Computed values

HSE06 predicts that W substituting for Ga near the a-Al$_{2}$O$_{3}$/a-InGaZnO$_{4}$ interface (0.6 Å into the amorphous InGaZnO4 from interface 2, at a site bonded to 5 O, Fermi level at the VBM of amorphous InGaZnO4, against bcc W and α-Ga) (remark: one site in one model; not converged with the cell's size; a hybrid's energy for a metal is a doubtful reference; not checked against measurements) has a ΔH$_{f}$ (q = 0) of 1.52 eV.
r²SCAN gives the C$_\text{Al}$-Si$_\text{Al}$ complex in alpha-alumina [#167] (charge -1, C1 symmetry, local vibrational mode: the 2nd highest of 5) a kinetic energy distribution (KED) fraction for the Si atom in the defect of 0.39, a fraction of the mode's kinetic energy on one O atom 1.60 Å from the defect Si atom of 0.33, a fraction of the mode's kinetic energy on one O atom 1.61 Å from the defect Si atom of 0.18, a kinetic energy distribution (KED) fraction for the C atom in the defect of 0.03 and a vibration angle of the defect's Si atom with respect to the c-axis of 87 degrees.
HSE06 gives the Cr$_\text{Hf}$ defect in HZO (HfZrO$_{4}$) [#7] (polar orthorhombic phase, Hf and Zr in alternate (001) planes, charge -1, spin 3/2, about C1 symmetry, nucleus: O with 1 Cr at 2.00 Å, 1 Hf at 2.03 Å and 1 Zr at 2.15 Å, 2.0 Å from the atom with the most spin) a ¹⁷O hyperfine coupling (A$_{xx}$ + A$_{yy}$ + A$_{zz}$)/3 of 2.95 MHz, an axial component of the ¹⁷O hyperfine tensor, (A∥ − A$_{iso}$)/2 of 1.43 MHz, a site spin magnetisation (Voronoi-cell integration) of 0.010 electrons, a local s-channel spin population (PAW-sphere projection) of -0.001 electrons and an integrated p spin density inside the atomic PAW sphere of -0.007 electrons.
HSE06 ΔSCF on r²SCAN geometries predicts that a random atom in amorphous In-Ga oxide (In:Ga = 1:1) (defect-free) (remark: not checked against measurements; a learned potential made the glass) has an average O 1s binding energy shift of 64 sites with respect to the O average in the defect-free film of 0.04 eV, an O 1s chemical shift with respect to the average O 1s binding energy in the defect-free film, lowest of 64 sites of -1.26 eV, an O 1s binding energy minus its mean over O atoms in the defect-free film, highest of 64 sites of 1.09 eV, a dispersion (1 s.d.) of oxygen 1s core-level shifts among 64 sites of 0.46 eV, an O 1s core-level binding energy shift relative to the O average in the defect-free film, averaged over the 15 sites bonded to 2 In and 1 Ga of -0.19 eV and an O 1s core-level binding energy shift relative to the O average in the defect-free film, averaged over the 12 sites bonded to 2 In and 2 Ga of 0.36 eV.